First-principles data

At the r2SCAN level, K3AsO3S (space group R3c) shows an avg. Bader charge (K) of 0.85 e, an avg. Bader charge (As) of 2.39 e, an avg. Bader charge (O) of -1.30 e and an avg. Bader charge (S) of -1.03 e.

At the r2SCAN level, Pd₃Sn (space group Pmmn) shows an avg. Bader charge (Pd) of -0.28 e and an avg. Bader charge (Sn) of 0.83 e.

At the r2SCAN level, BaRhSbO₆ (space group P312) shows a 5p orbital population per Sb atom (occupied states) of 1.0, a band center ε_5p − E_VBM of occupied Sb states of -4.98 eV, a 2p orbital population per O atom (occupied states) of 5.0 and a band center ε_2p − E_VBM of occupied O states of -3.03 eV.

According to r2SCAN, Y6P3Se2S (space group C2/m) has a single-crystal elastic constant C46 of -9.2 GPa.

According to r2SCAN, Mn₃Al₉Si (space group P6₃/mmc) has a relative change in magnetic moment per unit volumetric strain, (dM/M)/(dV/V) of 1.83 and a bulk modulus (K) of 116 GPa.

At the r²SCAN shifted to the HSE06 gap level, AgCuHgSiSe₄ (space group I-4) shows a refractive index for 589 nm light polarised normal to the c axis of 3.24 and a refractive index n in the crystallographic c direction at λ = 589 nm of 3.15.

According to r2SCAN, Y3Pd5 (space group Cmcm) has a rigidity modulus of 25.8 GPa, a Young's modulus E of 71.7 GPa, a transverse contraction ratio of 0.39, a density ρ of 8.44 g/cm³, a bulk modulus (K) of 107 GPa and a universal elastic anisotropy (AU) of 0.97.

At the r²SCAN+rVV10 level, Rb₄Ta₂S₁₁ (space group Pca2₁) shows a minimum S–S interatomic distance of 2.07 Å, a minimum Ta–S interatomic distance of 2.24 Å and a minimum Rb–S interatomic distance of 3.19 Å.

At the r2SCAN level, Y₃Au₄Al₄ (space group Immm) shows a formation energy from the elements of -0.84 eV/atom.

At the r²SCAN+U level, RbLaMnWO₆ (space group P2₁) shows an avg. Bader charge (Rb) of 0.84 e, an avg. Bader charge (La) of 2.20 e, an avg. Bader charge (Mn) of 1.58 e, an avg. Bader charge (W) of 3.16 e and an avg. Bader charge (O) of -1.30 e.

According to r2SCAN, Ho₃Ni₆Al₂ (space group Im-3m) has a plasma frequency of 2.21 eV, a √⟨v_F²⟩ of 2.37 ×10⁵ m/s and a ρ·λ of 27.8 ×10⁻¹⁶ Ω m².

At the r2SCAN level, MoB₃ (space group R-3m) shows a plasma frequency of 2.97 eV, a √⟨v_F²⟩ of 5.30 ×10⁵ m/s, a ρ·λ of 31.4 ×10⁻¹⁶ Ω m², a minimum plasma frequency of 2.95 eV, a largest intraband plasma frequency of 3.01 eV and a resistivity × MFP along the best axis of 30.5 ×10⁻¹⁶ Ω m².